| Compound | Symmetry | System | Method | Remark | Result |
|---|---|---|---|---|---|
| NiPt3 | Pm-3m | on the lattice of TaPt3 | HSE06 | doubtful | spin polarization near the Fermi level -56.41 % |
| Eu4SeTe3 | R-3m | - | r2SCAN | - | spin polarization near the Fermi level 99.80 %; highest spin moment of any atom 6.934 Bohr magnetons |
| Au8CrZr | P4/m, #83 | - | PBEsol | doubtful | spin polarization near the Fermi level 41.77 % |
| nickel trifluoride | R-3c, #167 | cell parameters taken from PdF3 | PBEsol | doubtful | spin polarization near the Fermi level -43.60 % |